{"compound": "α-cristobalite SiO2 (101) with a trimethylsiloxy grafting density of 2.4 nm⁻² and a surface OH density of 2.4 nm⁻²", "system": "O atom (in O2; bonded to O, and to C of the surface; accepting an H bond from O) of reacted O2 (turned into CH3O2 (with CH3 from the slab, on Si)), coverage 0.61 × 10¹⁴ cm⁻²", "method": "r2SCAN ΔSCF on r2SCAN+rVV10 geometries", "remark": "its lab check passed, but had no case like this; one of several forms of this termination; other products may be lower; less sure, as electrons probably drifted into a level that the hole pulls down", "oxygen 1s ionisation energy referred to the adsorbate-free surface's vacuum level after calibration against a single measured line [eV]": 539.00, "O 1s core-level shift with respect to the substrate line [eV]": 1.73, "O 1s final-state shift vs. the substrate line [eV]": -0.44}